Computed values

| compound | symmetry | theory | result |
|---|---|---|---|
| NbO2F | P-1 | r²SCAN shifted to the HSE06 gap | refractive index extrapolated to infinite wavelength 2.02; ε∞ 4.07; real refractive index (589 nm) 2.10; birefringence Δn at long wavelengths 0.495; Δn at 589 nm 0.571; νd 17 |
| Li3LuP2 | P-3m1 | r²SCAN shifted to the HSE06 gap | refractive index extrapolated to infinite wavelength 3.10; ε∞ 9.62; real refractive index (589 nm) 4.01; birefringence Δn at long wavelengths 0.007; Δn at 589 nm 0.319; E_onset (direct absorption, α = 1/μm) 2.01 eV |